Simulation summary

Sc4MgIr5 (P4/mmm)
functional: r2SCAN meta-GGA
reflectance at 450 nm: 36 %
reflectance at 550 nm: 55 %
reflectance at 633 nm: 65 %
reflectance at 650 nm: 66 %

Ba2NiRh3Sn4 (P-4m2)
functional: r2SCAN meta-GGA
reflectance at 450 nm: 44 %
reflectance at 550 nm: 55 %
reflectance at 633 nm: 58 %
reflectance at 650 nm: 59 %

YFe6Sn6 (P6/mmm)
functional: r2SCAN meta-GGA
reflectance at 450 nm: 48 %
reflectance at 550 nm: 52 %
reflectance at 633 nm: 52 %
reflectance at 650 nm: 53 %

MgGa8 (I4/mmm)
functional: r2SCAN meta-GGA
reflectance at 450 nm: 92 %
reflectance at 550 nm: 92 %
reflectance at 633 nm: 91 %
reflectance at 650 nm: 91 %

VCuZnAl (P4mm)
functional: r2SCAN meta-GGA
reflectance at 450 nm: 56 %
reflectance at 550 nm: 59 %
reflectance at 633 nm: 58 %
reflectance at 650 nm: 59 %

MgRuB (Cmcm)
functional: r2SCAN meta-GGA
reflectance at 450 nm: 39 %
reflectance at 550 nm: 36 %
reflectance at 633 nm: 33 %
reflectance at 650 nm: 33 %

Y4P3Se (I4/mmm)
functional: r2SCAN meta-GGA
reflectance at 450 nm: 32 %
reflectance at 550 nm: 30 %
reflectance at 633 nm: 28 %
reflectance at 650 nm: 28 %

MgMnB4 (Cmmm)
functional: r2SCAN meta-GGA
reflectance at 450 nm: 45 %
reflectance at 550 nm: 50 %
reflectance at 633 nm: 47 %
reflectance at 650 nm: 47 %

SrCaAu4In2 (R-3m)
functional: r2SCAN meta-GGA
reflectance at 450 nm: 55 %
reflectance at 550 nm: 69 %
reflectance at 633 nm: 72 %
reflectance at 650 nm: 73 %

Ni4Ge3Si (Pm)
functional: r2SCAN meta-GGA
reflectance at 450 nm: 48 %
reflectance at 550 nm: 55 %
reflectance at 633 nm: 55 %
reflectance at 650 nm: 55 %

YMgSb (I4/mmm)
functional: r²SCAN+rVV10
reflectance at 450 nm: 42 %
reflectance at 550 nm: 38 %
reflectance at 633 nm: 36 %
reflectance at 650 nm: 36 %

LaNi4Ge2 (R-3m)
functional: r2SCAN meta-GGA
reflectance at 450 nm: 47 %
reflectance at 550 nm: 49 %
reflectance at 633 nm: 55 %
reflectance at 650 nm: 57 %